DFT results

ZnSiO3 (C2/m), Zn(Si)^{0}, 30-site supercell, all Δμ = 0 relative to the elemental phases / r²SCAN+rVV10 (remark: doubtful: it includes the strain energy of another functional's geometry) / ΔEf 8.0 eV
Sc3AlIn2N6 (C2/m) / DFT-LDA / CBM effective mass 0.53 m_e
Ni (Fm-3m), (001) face, film thickness 3.5 Å / DFT (PBE) / ⟨dNN⟩ 2.403 Å / slab thickness d between the centres of the outermost atoms 1.636 Å / minimum nearest-neighbour distance 2.403 Å
ordered Hf0.5Ti0.5N (P-3m1), C(N), 12.5% C doping / LAK / D(E) averaged from about 0.4 eV below to about 0.4 eV above EF 0.288 states/eV per atom